## Zr3PbC (Cmcm)
MACE-MPA-0 (machine-learned potential) results
formation energy: -0.6 eV/atom

## C4H4O2 (P-1), pressure: 1 GPa
r2SCAN+D3(BJ) results
remark: doubtful
mean electron effective mass: 2.92 m_e

## In5Ga3S8 (P3m1)
r2SCAN+D3(BJ) results
hole mass (harmonic mean over directions): 0.833 m_e

## CrTi2SiC4 (P3m1)
SCAN results
net magnetic moment: 0.2 μB/atom

## CaIn2PbCl6 (R3)
DFT (PBEsol) results
mean electron effective mass: 1.52 m_e

## BaRhIrSn2 (I-4m2)
DFT (PBEsol) results
elastic constant C33: 93.21 GPa
elastic constant C44: 45.47 GPa
Poisson's ratio (Hill average): 0.280
longitudinal speed of sound in a polycrystal: 3.707 km/s
transverse speed of sound in a polycrystal: 2.048 km/s
elastic Debye temperature: 237.7 K

## NaAlSiSe4 (I-4)
HSE06 hybrid DFT results
volume: 28 Å³/atom

## La6Al2NO (Fm-3m), -1% biaxial strain in the (110) plane
r2SCAN meta-GGA results
remark: doubtful
density of states within about 0.2 eV of the Fermi level: 0.402 states/eV per atom

## MnHg3Se4 (P-43m), spins alternating (110) planes
r2SCAN meta-GGA results
volume: 28 Å³/atom

## Rb2PdS2 (Cmc21)
DFT (PBEsol) results
formation energy: -0.9 eV/atom

## C4H4I2 (P-1)
rVV10 results
mean electron effective mass: 1.37 m_e

## Eu3Mg4Y (P4/mmm)
r2SCAN meta-GGA results
bulk modulus: 27 GPa